Crystal & Symmetry & Functional & CIELAB lightness L* & CIELAB a* (+ red, − green) & b* value & CIELAB chroma C* \\
\hline
PdAu4In intermetallic & C2/m, No. 12 & r²SCAN & 81 & 5 & 5 & 7 \\
Ag2Ga5 intermetallic & R-3m, No. 166 & r²SCAN & 94 & -1 & 1 & 1 \\